BaSrSbI (R3m) by GGA-PBEsol (remark: doubtful) → average high-frequency dielectric constant 7.008, static refractive index n(0) averaged over directions 2.647
Ba2Sr2SiGe (P-4m2) by AK13 → average high-frequency dielectric constant 8.431, static refractive index n(0) averaged over directions 2.904
orthorhombic Mg4SSe2Te (Aem2) by N12 → average high-frequency dielectric constant 4.752, onset energy of strong light absorption (abs. coeff. 10/μm) 3.857 eV, reflectance at 589 nm 17.52 %, refractive index at 589 nm 2.439, extinction coefficient k at 589 nm 0.016, refractive index at 193 nm 2.125
hexagonal LiSr2AgP2 (P-6m2) by GGA-PBEsol (remark: doubtful) → average high-frequency dielectric constant 10.94, static refractive index n(0) averaged over directions 3.307
monoclinic ScLaSe3 (P21/m) by r²SCAN (remark: doubtful) → average high-frequency dielectric constant 7.731, static refractive index n(0) averaged over directions 2.780
trigonal InGa2Al3N6 (P3m1), -2.25% (0001) biaxial strain by GGA-PBEsol (remark: doubtful) → average high-frequency dielectric constant 5.587, static refractive index n(0) averaged over directions 2.364
NaNCO (R3m) by LDA → average high-frequency dielectric constant 2.230, static refractive index n(0) averaged over directions 1.493, refractive index difference ne − no 0.266 [experimental value: refractive index 1.389 (F5_1 type, at 589 nm, in the basal plane)]
Mg2CdZnO4 (P3m1) by r2SCAN+D4 (remark: doubtful) → average high-frequency dielectric constant 3.765, static refractive index n(0) averaged over directions 1.940
tetragonal Cs4KCuO2Te (P4/mmm) by GGA-PBEsol (remark: doubtful) → average high-frequency dielectric constant 3.780, static refractive index n(0) averaged over directions 1.944
GaP (R-3m) by GGA-PBEsol (remark: doubtful) → average high-frequency dielectric constant 12.63, static refractive index n(0) averaged over directions 3.554 [experimental value: GaP (F-43m): refractive index 3.2 (298 K); GaP (cubic, F-43m): electronic permittivity 9]
trigonal CdMg3Zn4Se8 (P3m1) by GGA-PBEsol (remark: doubtful) → average high-frequency dielectric constant 6.364, static refractive index n(0) averaged over directions 2.523
tetragonal GeSiO4 (I41md) by r2SCAN+D3(BJ)-ATM → average high-frequency dielectric constant 3.599, static refractive index n(0) averaged over directions 1.897, refractive index difference ne − no 0.070
tetragonal Zn3SeTe2 (I-4m2) by GGA-PBEsol (remark: doubtful) → average high-frequency dielectric constant 8.772, static refractive index n(0) averaged over directions 2.962
cubic Zn3PbTe4 (P-43m) by EV93 → average high-frequency dielectric constant 8.840, static refractive index n(0) averaged over directions 2.973, refractive index difference ne − no 0.000
tetragonal Ti2Au2AlGa (P-4m2) by GGA-PBEsol (remark: doubtful) → average high-frequency dielectric constant 24.98, static refractive index n(0) averaged over directions 4.998
cubic BeZn3S4 (P-43m) by AK13 → average high-frequency dielectric constant 4.767, static refractive index n(0) averaged over directions 2.183, refractive index difference ne − no 0.000